TiSnSe2 in P63/mmc, 119Sn Mössbauer spectrum by r²SCAN -> isomeric shift of Sn referred to CaSnO3 or SnO2 3.12 mm/s, ΔEQ(Sn) -0.96 mm/s, tin electric field gradient (Vzz) 11.5 ×10²¹ V/m², EFG asymmetry parameter η at the Sn site 0.00
La2NiSnO6 (lanthanum nickel tin oxide) in P21/c, 119Sn Mössbauer spectroscopy by r²SCAN -> isomeric shift of Sn referred to CaSnO3 or SnO2 0.19 mm/s, ΔEQ(Sn) 0.12 mm/s
F2 I1 Sn1 Tl1 in P21/m, 119Sn Mössbauer spectroscopy by r²SCAN+rVV10 -> isomeric shift of Sn referred to CaSnO3 or SnO2 3.59 mm/s, ΔEQ(Sn) 2.02 mm/s, tin electric field gradient (Vzz) -24.0 ×10²¹ V/m², EFG asymmetry parameter η at the Sn site 0.29
Cu2PdSnSe4 (copper palladium tin selenide) in I-42m, 119Sn Mössbauer spectroscopy by r²SCAN -> isomeric shift of Sn referred to CaSnO3 or SnO2 2.13 mm/s, ΔEQ(Sn) 0.25 mm/s, tin electric field gradient (Vzz) -3.00 ×10²¹ V/m², EFG asymmetry parameter η at the Sn site 0.00
Ca1 F1 S2 Sn1 in P4/nmm, 119Sn Mössbauer spectroscopy by r²SCAN+rVV10 -> isomeric shift of Sn referred to CaSnO3 or SnO2 2.41 mm/s, ΔEQ(Sn) 1.39 mm/s, tin electric field gradient (Vzz) -16.7 ×10²¹ V/m², EFG asymmetry parameter η at the Sn site 0.00
Y2SnTe in I41/amd, 119Sn Mössbauer spectrum by r²SCAN+rVV10 -> isomeric shift of Sn referred to CaSnO3 or SnO2 1.87 mm/s, ΔEQ(Sn) 0.21 mm/s, tin electric field gradient (Vzz) -2.58 ×10²¹ V/m², EFG asymmetry parameter η at the Sn site 0.00
Ca1 O8 P2 Sn1 in C2/c, 119Sn Mössbauer spectroscopy by r²SCAN -> isomeric shift of Sn referred to CaSnO3 or SnO2 -0.14 mm/s, ΔEQ(Sn) 0.63 mm/s, tin electric field gradient (Vzz) -7.17 ×10²¹ V/m², EFG asymmetry parameter η at the Sn site 0.57
Y2In9Sn in P4/mmm, 119Sn Mössbauer spectrum by r²SCAN -> isomeric shift of Sn referred to CaSnO3 or SnO2 2.95 mm/s, ΔEQ(Sn) -0.69 mm/s, tin electric field gradient (Vzz) 8.33 ×10²¹ V/m², EFG asymmetry parameter η at the Sn site 0.00
Ni3Sn in P63/mmc, 119Sn Mössbauer spectrum by r²SCAN -> isomeric shift of Sn referred to CaSnO3 or SnO2 1.30 mm/s, ΔEQ(Sn) 0.11 mm/s, tin electric field gradient (Vzz) -1.38 ×10²¹ V/m², EFG asymmetry parameter η at the Sn site 0.00
LaRh6Sn3Si in P-6m2, 119Sn Mössbauer spectrum by r²SCAN -> isomeric shift of Sn referred to CaSnO3 or SnO2 1.66 mm/s, ΔEQ(Sn) -1.04 mm/s, tin electric field gradient (Vzz) 12.0 ×10²¹ V/m², EFG asymmetry parameter η at the Sn site 0.56
Pd2CuSn intermetallic in P4/mmm, 119Sn Mössbauer spectroscopy by r²SCAN -> isomeric shift of Sn referred to CaSnO3 or SnO2 1.56 mm/s, ΔEQ(Sn) 0.35 mm/s, tin electric field gradient (Vzz) -4.17 ×10²¹ V/m², EFG asymmetry parameter η at the Sn site 0.00
ZrIr4Zn2Sn in P4/mmm, 119Sn Mössbauer spectrum by r²SCAN -> isomeric shift of Sn referred to CaSnO3 or SnO2 1.08 mm/s, ΔEQ(Sn) 0.18 mm/s, tin electric field gradient (Vzz) -2.21 ×10²¹ V/m², EFG asymmetry parameter η at the Sn site 0.00
Ti4AuSnC2 (titanium gold tin carbide) in P-6m2, 119Sn Mössbauer spectroscopy by r²SCAN -> isomeric shift of Sn referred to CaSnO3 or SnO2 2.03 mm/s, ΔEQ(Sn) 2.43 mm/s, tin electric field gradient (Vzz) -29.3 ×10²¹ V/m², EFG asymmetry parameter η at the Sn site 0.00
Cl8 Na1 Sb1 Sn2 in P2/m, 119Sn Mössbauer spectroscopy by r²SCAN+rVV10 -> isomeric shift of Sn referred to CaSnO3 or SnO2 4.28 mm/s, ΔEQ(Sn) 0.34 mm/s, tin electric field gradient (Vzz) -4.08 ×10²¹ V/m², EFG asymmetry parameter η at the Sn site 0.33
CaIn4SnSe8 (calcium indium tin selenide) in R3m, 119Sn Mössbauer spectroscopy by r²SCAN+rVV10 -> isomeric shift of Sn referred to CaSnO3 or SnO2 3.64 mm/s, ΔEQ(Sn) 0.26 mm/s, tin electric field gradient (Vzz) -3.19 ×10²¹ V/m², EFG asymmetry parameter η at the Sn site 0.00
SnMo6Te6 (tin molybdenum telluride) in C2/m, 119Sn Mössbauer spectroscopy by r²SCAN+rVV10 -> isomeric shift of Sn referred to CaSnO3 or SnO2 3.65 mm/s, ΔEQ(Sn) 0.75 mm/s, tin electric field gradient (Vzz) -8.90 ×10²¹ V/m², EFG asymmetry parameter η at the Sn site 0.24